Computed values

Formula, Symmetry, System, Method, Remark, Result
tantalum trialuminide (Al3Ta), No. 139, "N–vacancy defect pair (N_{i}–Va_{Al}), vacant Al 2b site, D0_22 (TiAl3-type) lattice", RPBE, not checked against measurements, "formation energy relative to the most stable N site in the extreme Al-rich limit, where a native defect has zero formation energy 1.95 eV; formation energy relative to the most stable N site in the extreme Ta-rich limit, where a native defect has zero formation energy 0.04 eV; formation energy above that of the most favorable N site, for chemical potentials at the middle of their allowed range 0.61 eV"
F diffusion along the Σ9 (114)[1-10] symmetric tilt grain boundary in bcc Mo, -, -, RPBE, the same calculation in r2SCAN missed its lab check, "Arrhenius activation energy for diffusion along [1-10], including any point-defect formation term 0.76 eV; Arrhenius activation energy for diffusion along [22-1], including any point-defect formation term 2.85 eV; minimum activation energy over directions, referenced to bulk diffusion 0.05 eV; lowest grain-boundary diffusion activation energy relative to bulk, including the segregation energy -2.47 eV"
gaseous Sn(NMe2)3, -, name: tris(dimethylamido)tin, G0W0@ωB97X-D3(BJ)//ωB97X-D3(BJ), not checked against measurements, "ionisation energy of occupied level 7, counted from the highest, degenerate levels grouped 12.8 eV; ionisation energy of occupied level 8, counted from the highest, degenerate levels grouped 13.3 eV; ionisation energy of occupied level 9, counted from the highest, degenerate levels grouped 13.6 eV; ionisation energy of occupied level 10, counted from the highest, degenerate levels grouped 14.8 eV; ionisation energy of occupied level 11, counted from the highest, degenerate levels grouped 15.1 eV; ionisation energy of occupied level 12, counted from the highest, degenerate levels grouped 15.6 eV"
rutile tin dioxide, -, "substitutional Os on the Sn site (Os_{Sn}), charge +1, spin 3/2, about D2h symmetry, nucleus: Os with 6 O at 1.96 to 1.98 Å, part of the defect and with the most spin", DD-PBE0 on HSE06 geometries, -, atomic spin population (Voronoi partitioning) 2.116 electrons